First-principles data

[AM05] Co2PdPt5 (I4/mmm): net magnetic moment = 0.74 μB/atom
[rVV10] Mo₂SSe₂Te (P3m1), at the lattice parameters of Hf₂SSe₂Te: net magnetic moment = 0.66 μB/atom
[HSE12s] intermetallic MnPtNi₄ (Cmmm), -1.5% [100] uniaxial strain: net magnetic moment = 1.44 μB/atom
[PBEsol] nickel molybdenum oxide NiMoO₃ (R3̄), under biaxial strain of +2% in the (0001) plane: net magnetic moment = 0.20 μB/atom
[PBEsol] B2 CoFe, under biaxial strain of +1.2% in the (110) plane: net magnetic moment = 2.25 μB/atom; vs observed: unstrained CoFe (ordered CsCl type, Pm-3m): saturation moment per atom 2.5 μB (298 K, atomically ordered, approximate value)
[LDA] LaPdMnGe2 (F222): net magnetic moment = 0.68 μB/atom
[r²SCAN+rVV10] vanadium sulfide VS₂ (R3m): net magnetic moment = 0.33 μB/atom
[HSE06] NiPSe₃ (C2/m), under biaxial strain of +1.2% in the (001) plane (remark: not the ground state): net magnetic moment = 0.40 μB/atom
[LDA] TiMnPt2 (I4/mmm): net magnetic moment = 0.82 μB/atom
[BLYP] intermetallic CoNiIr₄ (P4/mmm): net magnetic moment = 0.20 μB/atom
[OFR2] CrSbF₆ (R3̄): net magnetic moment = 0.38 μB/atom
[PBEsol] Cu3Au-type MnNi₃: net magnetic moment = 1.13 μB/atom; vs observed: saturation moment per atom 1.02 μB (atomically ordered)